{"formula": "D019 Mn3Ge", "case": "(10-10) face", "xc": "r2SCAN meta-GGA", "γ_surf [J m⁻²]": 1.1}
{"formula": "tetragonal Sr2CuO2Se", "sg": "P4/mmm", "case": "(1 1 1) face", "xc": "r2SCAN meta-GGA", "γ_surf [J m⁻²]": 0.9}
{"formula": "monoclinic C2Te2F6", "sg": "P21/c", "case": "(0 2 1) face", "xc": "r²SCAN+D4", "γ_surf [J m⁻²]": 0.1}
{"formula": "SiO2", "sg": "Cm", "case": "(20-1) surface", "xc": "r2SCAN meta-GGA", "remark": "may be polar", "γ_surf [J m⁻²]": 1.1, "lab value": "SiO2 (phase not stated): mean surface energy = 0.307 J/m² (silica)"}
{"formula": "tetragonal Ag2CdGeTe4", "sg": "I-4", "case": "(1 0 1) face", "xc": "r²SCAN+rVV10", "γ_surf [J m⁻²]": 0.4}
{"formula": "Fe8Co2Ga", "sg": "C2/m", "case": "(40-1) surface", "xc": "r2SCAN meta-GGA", "γ_surf [J m⁻²]": 2.5}
{"formula": "Ca5Sb3O", "sg": "I4/mcm", "case": "(213) surface", "xc": "r2SCAN meta-GGA", "γ_surf [J m⁻²]": 0.7}
{"formula": "tetragonal SrIr2GaSi (strontium iridium gallium silicide)", "sg": "P4/nmm", "case": "(1 1 3) face", "xc": "r2SCAN meta-GGA", "γ_surf [J m⁻²]": 1.4}